Formula, Symmetry, Case, Functional, Remark, Result
orthorhombic SrZn3, "Pmmn, orthorhombic", "Mg at the Zn position (Mg_Zn) (site 1 of 2), x_Mg = 8.33%", MS-B86bl, -, electronic density of states near the Fermi level (within about 0.4 eV) 0.473 states/eV per atom
orthorhombic CaLaNi4In2, "Pmm2, orthorhombic", "neutral Ca vacancy (V_Ca), 32-atom supercell", DFT (LDA), -, electronic density of states near the Fermi level (within about 0.4 eV) 0.824 states/eV per atom
tetragonal Tl2CuNiF6, "P4/mmm, tetragonal", "neutral Tl vacancy (V_Tl), 30-atom supercell", DFT-PBEsol, not the ground state; doubtful, electronic density of states near the Fermi level (within about 0.4 eV) 0.538 states/eV per atom; electron spin polarization in an energy window around EF -15.60 %; M_tot per cell 3.823 Bohr magnetons; max. atomic spin moment ms 1.623 Bohr magnetons
tetragonal Y2Pt2Sn, "P4/mbm, tetragonal", "Ni at the Pt position (Ni_Pt), 1 out of 12", DFT-PBEsol, -, electronic density of states near the Fermi level (within about 0.4 eV) 0.519 states/eV per atom
monoclinic TaNbMoP3, "Cm, monoclinic", "neutral Mo on the Ta site (Mo_Ta), 36-atom supercell", OFR2, -, electronic density of states near the Fermi level (within about 0.4 eV) 0.416 states/eV per atom
YNi12, I4/mmm, -, DFT-PBEsol, -, electronic density of states near the Fermi level (within about 0.4 eV) 1.565 states/eV per atom; electron spin polarization in an energy window around EF -48.21 %; max. atomic spin moment ms 0.488 Bohr magnetons
tetragonal LaIrSiP, "P4/nmm, tetragonal", "neutral Si on the Ir site (Si_Ir), 32-atom supercell", DFT-PBEsol, -, electronic density of states near the Fermi level (within about 0.4 eV) 0.371 states/eV per atom
tetragonal YTiGe, "I4/mmm, tetragonal", "neutral Ti on the Y site (Ti_Y), 30-atom supercell", DFT (r2SCAN), -, electronic density of states near the Fermi level (within about 0.4 eV) 0.520 states/eV per atom; electron spin polarization in an energy window around EF 19.45 %; M_tot per cell 18.84 Bohr magnetons; max. atomic spin moment ms 1.226 Bohr magnetons
orthorhombic La4RuCuAu2, "Pmm2, orthorhombic", -, vdW-DF-cx, -, electronic density of states near the Fermi level (within about 0.4 eV) 0.804 states/eV per atom
tetragonal ordered Ta0.5Nb0.5TiAl2, "I4/mmm, tetragonal", -, HISS, -, electronic density of states near the Fermi level (within about 0.4 eV) 0.419 states/eV per atom
trigonal Ta3V8Au, "P3m1, trigonal", "Sc at the Ta position (Sc_Ta) (next to 3 Au, 1 Ta and 12 V), x_Sc = 16.7%", r2SCAN+rVV10, -, electronic density of states near the Fermi level (within about 0.4 eV) 0.948 states/eV per atom
LaRhSiN, P4/nmm, "neutral La vacancy, 32-atom cell", AM05, -, electronic density of states near the Fermi level (within about 0.4 eV) 0.338 states/eV per atom
trigonal ordered TaWS3.5Te0.5, "P3m1, trigonal", "neutral Te on the S site (Te_S) (site 3 of 7), 36-atom supercell", optB88-vdW, -, electronic density of states near the Fermi level (within about 0.4 eV) 0.446 states/eV per atom
zirconium carbosulfide MAX phase, -, "neutral Zr vacancy (V_Zr), 32-atom supercell", DFT-PBEsol, "doubtful: the average over energy may be far from the value at the Fermi level itself, and can even change the other way", electronic density of states near the Fermi level (within about 0.4 eV) 0.261 states/eV per atom
orthorhombic WSi5C6, "Pmm2, orthorhombic", "neutral W vacancy (V_W), 48-atom supercell", hybrid DFT (HSE06), -, electronic density of states near the Fermi level (within about 0.4 eV) 0.136 states/eV per atom
tetragonal ZrPdIn5, "P4/mmm, tetragonal", -, AM05, -, electronic density of states near the Fermi level (within about 0.4 eV) 0.478 states/eV per atom
PdNi2Sn, P4/mmm, -, DFT-PBEsol, -, electronic density of states near the Fermi level (within about 0.4 eV) 0.751 states/eV per atom; shear modulus (VRH average) 79.25 GPa; Young's modulus E in the Hill approximation 208.1 GPa; C11 269.3 GPa; C12 146.4 GPa; C13 147.4 GPa
Mn3FeNi12, Cmmm, "neutral H interstitial, 32-atom cell", HISS, -, electronic density of states near the Fermi level (within about 0.4 eV) 0.177 states/eV per atom; electron spin polarization in an energy window around EF -4.18 %; M_tot per cell 46.31 Bohr magnetons; max. atomic spin moment ms 3.998 Bohr magnetons
tetragonal Nb14WFe, "P4/mmm, tetragonal", "neutral Nb vacancy (V_Nb) (site 4 of 5), 32-atom supercell", DFT-PBEsol, -, electronic density of states near the Fermi level (within about 0.4 eV) 1.095 states/eV per atom; electron spin polarization in an energy window around EF -0.71 %; max. atomic spin moment ms 0.375 Bohr magnetons
hexagonal Hf3ZrIn3, "P63/m, hexagonal", "neutral B at an interstitial site (B_i), 28-atom supercell", hybrid DFT (HSE06), -, electronic density of states near the Fermi level (within about 0.4 eV) 0.479 states/eV per atom
trigonal Ta2W4CN5, "P3m1, trigonal", "neutral N vacancy (V_N) (site 5 of 5), 48-atom supercell", DFT (r2SCAN), -, electronic density of states near the Fermi level (within about 0.4 eV) 0.372 states/eV per atom
tetragonal BaRhB, "P4/nmm, tetragonal", -, DFT (r2SCAN), -, electronic density of states near the Fermi level (within about 0.4 eV) 0.551 states/eV per atom
hexagonal ScV2B6, "P6/mmm, hexagonal", "Zr at the vanadium position (Zr_V), 1 out of 12", DFT-PBEsol, -, electronic density of states near the Fermi level (within about 0.4 eV) 0.297 states/eV per atom
TiNbRh6In4, I4/mmm, -, DFT (LDA), -, electronic density of states near the Fermi level (within about 0.4 eV) 0.760 states/eV per atom